DFT results

DFT (LDA) run on Sn2SeTe3 (P3m1) finished: density of states within about 0.2 eV of the Fermi level = 0.548 states/eV per atom
DFT (r2SCAN) run on LuPb2AsSe6 (P4/mmm) finished: density of states within about 0.2 eV of the Fermi level = 0.677 states/eV per atom
optB88-vdW run on TiPd2Ag (Fm-3m) finished: density of states within about 0.2 eV of the Fermi level = 0.962 states/eV per atom, mean Fermi velocity = 3.590 10⁵ m/s
DFT (PBE) run on LaMnAu2 (P4/mmm), +2% biaxial strain in the (001) plane finished: density of states within about 0.2 eV of the Fermi level = 0.711 states/eV per atom, mean Fermi velocity = 4.103 10⁵ m/s, spin polarisation near the Fermi level = -33.39 %, largest spin moment on one atom = 3.965 μB
DFT (PBEsol) run on TiMoN (P3m1), in the unit cell of TiMoC finished: density of states within about 0.2 eV of the Fermi level = 0.433 states/eV per atom, mean Fermi velocity = 4.853 10⁵ m/s, Drude plasma energy (mean over directions) = 4.962 eV, Drude plasma energy (in the basal plane) = 4.846 eV, Drude plasma energy (along c) = 5.186 eV, resistivity times mean free path, ρλ (mean over directions) = 10.67 10⁻¹⁶ Ω m²
rSCAN run on TiNbAlC (P-6m2), (0001) in-plane biaxial strain of -0.8% finished: density of states within about 0.2 eV of the Fermi level = 0.319 states/eV per atom
rev-vdW-DF2 run on CoBN2 (P-3m1), at p = 8 GPa finished: density of states within about 0.2 eV of the Fermi level = 0.324 states/eV per atom
revTPSS run on SnGeSi2N4 (I-4) finished: density of states within about 0.2 eV of the Fermi level = 0.135 states/eV per atom
WC run on Co3Sn3Si (Cm) finished: density of states within about 0.2 eV of the Fermi level = 0.600 states/eV per atom
DFT (r2SCAN) run on NiCuSn8 (C222) finished: density of states within about 0.2 eV of the Fermi level = 0.364 states/eV per atom
MS2 run on Hf4Al2CN (P-3m1) finished: density of states within about 0.2 eV of the Fermi level = 0.324 states/eV per atom
DFT (PBE) run on Ga3B2P3Sb2 (R3m), at p = 4 GPa (remark: doubtful: the k-mesh, or the interpolation on it, may be too coarse) finished: density of states within about 0.2 eV of the Fermi level = 0.116 states/eV per atom
DFT (PBEsol) run on Ag2MgZnH6 (Fm-3m) finished: density of states within about 0.2 eV of the Fermi level = 0.071 states/eV per atom
DFT (PBEsol) run on MoPt (P-6m2), -2% biaxial strain in the (0001) plane finished: density of states within about 0.2 eV of the Fermi level = 0.753 states/eV per atom, mean Fermi velocity = 5.830 10⁵ m/s, mean in-plane stress, positive in tension = -11.87 GPa
DFT (PBE) run on W2CoAl5 (P4/mmm), +1% uniaxial strain along [100] finished: density of states within about 0.2 eV of the Fermi level = 0.411 states/eV per atom, spin polarisation near the Fermi level = -55.08 %, largest spin moment on one atom = 1.307 μB
BLYP run on SrTi2HfO6 (R32) finished: density of states within about 0.2 eV of the Fermi level = 0.403 states/eV per atom, spin polarisation near the Fermi level = 51.01 %, largest spin moment on one atom = 0.649 μB
DFT (PBE) run on FeRu (P4/mmm), -1% uniaxial strain along [100] (remark: doubtful) finished: density of states within about 0.2 eV of the Fermi level = 1.427 states/eV per atom, mean Fermi velocity = 4.256 10⁵ m/s, energy relative to the unstrained cell = 2.051 meV/atom, uniaxial stress, positive in tension = -5.249 GPa
DFT (LDA) run on CuIn2 (Amm2) finished: density of states within about 0.2 eV of the Fermi level = 0.384 states/eV per atom
DFT (LDA) run on Bi3Se4, freestanding sheet finished: density of states within about 0.2 eV of the Fermi level = 0.320 states/eV per atom
WC run on MoNi (P4/mmm), (001) in-plane biaxial strain of -0.8% finished: density of states within about 0.2 eV of the Fermi level = 1.074 states/eV per atom, mean Fermi velocity = 3.926 10⁵ m/s
revPBE run on TiWN (P3m1) finished: density of states within about 0.2 eV of the Fermi level = 0.427 states/eV per atom, mean Fermi velocity = 5.211 10⁵ m/s
rSCAN run on WMoN2 (P-3m1), -0.5% [0001] uniaxial strain finished: density of states within about 0.2 eV of the Fermi level = 0.415 states/eV per atom, mean Fermi velocity = 7.665 10⁵ m/s
DFT (r2SCAN) run on Pd3Ag3Sn2 (Pm) finished: density of states within about 0.2 eV of the Fermi level = 0.411 states/eV per atom
DFT (LDA) run on Si3C2Ge (P3m1) finished: density of states within about 0.2 eV of the Fermi level = 0.174 states/eV per atom